First-principles data

Calculations on cubic WO3 with revPBE (remark: doubtful: it includes the strain energy of another functional's geometry) yield an E − E(P4/ncc) of 26.96 meV per atom.
With DFT (PBE), we obtain for WSe3 (P4/nmm, tetragonal) an E − E(P4/ncc) of 248.8 meV per atom.